First-principles data

CuC4N2H4Cl2 in C2/m by vdW-DF2 -> net magnetic moment 0.08 μB per atom